When Sc6GeS5 (C2/m) is calculated with DFT-r2SCAN, the unit-cell edge length a is 6.454 angstrom, the cell length b is 11.17 angstrom and the length of lattice vector c is 6.449 angstrom. When a neutral Hf monovacancy (V_{Hf}) (next to 3 Se and 3 Te) in a sheet of HfSeTe (27-atom cell) is calculated with DFT-PBEsol, the DOS within ~0.4 eV of E_F is 0.255 states/eV per atom. We ran vdW-DF on a (110) slab of L10 FeNi (P4/mmm) (10.5 Å film) and found that its work function is 4.42 eV. We ran DFT-HSE06 on a (110) slab of Ba3Ca (P4/mmm) (10.1 Å film) (remark: doubtful: it includes the strain energy of another functional's geometry) and found that its E_surf is 0.33 J/m2. We ran rev-vdW-DF2 on a Ga-on-Mo substitution (Ga_{Mo}) in A15 Mo3Sn (1 in 24) and found that its DOS within ~0.4 eV of E_F is 0.586 states/eV per atom. We ran DFT-HSE06 on CuIrS2 (P2_1/m) and found that its theoretical minimum direct band gap is 2.108 eV. When a (110) slab of GdPtSi (I4_1md) (5.8 Å film) is calculated with DFT-r2SCAN, the net spin moment is 2.43 μ_B/atom. We ran DFT-HSE06 on NiCu5Al6 (Cmmm) and found that its DOS within ~0.4 eV of E_F is 0.166 states/eV per atom. When a neutral Hg self-interstitial (Hg_{i}) in Cd3Hg3SeTe5 (P3m1) (36-atom cell, from the pure elements) is calculated with PBEsol+D3(BJ) (remark: doubtful: it includes the strain energy of another functional's geometry), the formation enthalpy is 0.46 eV. We ran DFT-r2SCAN on Ti2WAgAl8 (P4mm) and found that its DOS within ~0.4 eV of E_F is 0.477 states/eV per atom, its spin polarization near the Fermi level is 1.68 % and its maximum local spin moment is 0.737 μ_B. When a (001) slab of RuZnO4 (P2/c) (10.0 Å film) is calculated with DFT-r2SCAN, the DOS within ~0.2 eV of E_F is 0.504 states/eV per atom. When NiInSn (F-43m) is calculated with SevenNet-l3i5 (machine-learned potential), the Debye temperature derived from elastic moduli is 211.2 K.